Simulation summary

A 2D sheet of NbWTe₄ was studied in DFT-PBEsol, where its work function Φ equals 5.03 eV. the C49-titanium disilicide (100) surface (5.3 Å film) was studied in DFT-r2SCAN, where its work function Φ equals 4.54 eV. As measured, TiSi2 (Fddd) has a work function of 3.95 eV. Within DFT-PBE, the (11-20) surface of RuIr (space group P-6m2) (6.8 Å film) is found to have a work function Φ of 4.62 eV. the orthorhombic CoNi₂Si₆ (100) surface (space group Immm, no. 71) (7.6 Å film) was studied in PW91, where its work function Φ equals 4.81 eV. Within DFT-PBE, the (100) surface of alpha-ThSi2-type LaSi2 (space group I41/amd) (4.3 Å film) is found to have a work function Φ of 3.01 eV. A (110)-oriented film of cobalt (about 8 Å thick, with Cu for the outermost Co) was studied in DFT-PBE, where its work function Φ equals 4.38 eV. The (110) surface of ZrTi3N4 (space group P4/mmm) (6.5 Å film) was studied in DFT-PBEsol, where its work function Φ equals 2.73 eV. the rhombohedral NiPd (112̄0) surface (space group R3̄m, no. 166) (6.6 Å film) was studied in DFT (LDA), where its work function Φ equals 4.93 eV.